r2SCAN run on Pd8Al2Te [C2/m] finished: imaginary dielectric function ε_2 (interband only) at 3 eV = 11, imaginary dielectric function ε_2 (interband only) at 5 eV = 5.8
r2SCAN run on Zr6PtAl2 [P-62m] finished: calculated band-gap energy = 0.00 eV
r²SCAN+rVV10 run on Ga3AsSe3 [Cm] finished: elastic stiffness C44 = 34.8 GPa, elastic stiffness C55 = 24.8 GPa, elastic stiffness C66 = 19.0 GPa, elastic stiffness C15 = -1.7 GPa, elastic stiffness C25 = 4.7 GPa, elastic stiffness C35 = -12.4 GPa
r2SCAN run on Ca2PuO5 [C2/c] finished: magnetic moment per atom = 0.00 Bohr magnetons per atom
r2SCAN run on Ca2IrPd3Sb4 [P-4m2], Ir-193 Mossbauer data finished: Ir Mössbauer shift δ (w.r.t. Ir metal) = -0.80 mm/s
r2SCAN run on Sr2BiMgO6 [P2_1/c] finished: partial DOS of Sr 4d states at E_F per eV and Sr atom = 0.058, partial DOS of Bi 6s states at E_F per eV and Bi atom = 0.005, partial DOS of Bi 6p states at E_F per eV and Bi atom = 0.009, partial DOS of O 2p states at E_F per eV and O atom = 0.95
r2SCAN run on Cu2TiGa [Fm-3m] finished: elastic stiffness C11 = 176 GPa, elastic stiffness C12 = 139 GPa, elastic stiffness C44 = 101 GPa
r²SCAN+rVV10 shifted to the HSE06 gap run on Y6NiI10 [P-1] finished: real part of the refractive index at 589 nm with the electric field 49° off the a axis = 1.96, real part of the refractive index at 589 nm with the electric field 41° off the a axis = 2.21, 589 nm refractive index along an indicatrix axis inclined at 32° to b = 2.30
r2SCAN run on SrGa7 [C2/m] finished: closest Ga–Ga contact distance = 2.44 angstrom, nearest-neighbour bond length d(Sr–Ga) = 3.42 angstrom
r2SCAN run on Sr2ZrPt7Ge3 [I-4m2] finished: resistivity–mean free path product along the worst axis = 104 ×10⁻¹⁶ Ω m²
r2SCAN run on K4CaPu3O12 [Im-3m] finished: magnetic moment per atom = 0.30 Bohr magnetons per atom
r2SCAN run on Rb2K5Au5O2 [Immm] finished: nearest-neighbour bond length d(Au–O) = 2.01 angstrom, nearest-neighbour bond length d(K–O) = 2.53 angstrom, nearest-neighbour bond length d(Rb–O) = 2.79 angstrom, nearest-neighbour bond length d(K–Au) = 3.29 angstrom
r²SCAN+rVV10 run on Au(O2)F4 [P-1] finished: effective mass of electrons = 2.20 mₑ
r2SCAN run on WC-type niobium nitride finished: spectral reflectance R(λ) at 450 nm = 45 %, spectral reflectance R(λ) at 550 nm = 44 %, spectral reflectance R(λ) at 633 nm = 43 %, spectral reflectance R(λ) at 650 nm = 43 %
r²SCAN+rVV10 run on SrRh4Bi12 [Im-3] finished: nearest-neighbour bond length d(Rh–Bi) = 2.72 angstrom, nearest-neighbour bond length d(Sr–Bi) = 3.63 angstrom
r2SCAN run on ScTaIr2Sb2 [Pmn2_1] finished: occupation n_3d per Sc atom = 1.9, normalized first moment of the occupied Sc 3d projected density of states about the VBM = -2.17 eV, occupation n_5d per Ta atom = 3.9, normalized first moment of the occupied Ta 5d projected density of states about the VBM = -2.95 eV, occupation n_5d per Ir atom = 8.1, normalized first moment of the occupied Ir 5d projected density of states about the VBM = -3.33 eV
r²SCAN+rVV10 run on CsInNpBr6 [P312] finished: calculated band-gap energy = 1.08 eV
r2SCAN run on Hf10NiSnSb4 [I422] finished: occupation n_5d per Hf atom = 3.2, occupied Hf 5d band center relative to the Fermi level = -1.94 eV, occupation n_3d per Ni atom = 8.7, occupied Ni 3d band center relative to the Fermi level = -1.99 eV, occupation n_5s per Sn atom = 1.2, occupied Sn 5s band center relative to the Fermi level = -8.57 eV
r²SCAN+rVV10 run on Tl2Pa3Se8 [C2/m] finished: VBM offset between the two spin channels = 1.14 eV, CBM offset between the two spin channels = 0.26 eV
r2SCAN run on TaVSi4 [P2] finished: closest Si–Si contact distance = 2.45 angstrom, nearest-neighbour bond length d(V–Si) = 2.49 angstrom, nearest-neighbour bond length d(Ta–Si) = 2.57 angstrom
r²SCAN+rVV10 run on SiSe [C2] finished: average net Bader charge per Si atom = 1.11 e, average net Bader charge per Se atom = -1.11 e
r²SCAN+rVV10 shifted to the HSE06 gap run on K3PmSb2Te6 [C2/m] finished: static refractive index n(0) = 3.17, ε_∞ = 10.0, index of refraction at 589 nm = 4.89, double refraction at long wavelengths = 0.453, birefringence Δn at 589 nm = 2.131, threshold energy for direct absorption of 1 per micrometer = 2.13 eV
r2SCAN run on Nb2Co2Au [P4/mbm] finished: lightness in the CIE L*a*b* color space = 79, CIE a* = 0.00, CIELAB b* = -2, C* (CIELAB color) = 2
r2SCAN run on Mo6Co7 [R-3m] finished: average net Bader charge per Mo atom = 0.35 e, average net Bader charge per Co atom = -0.30 e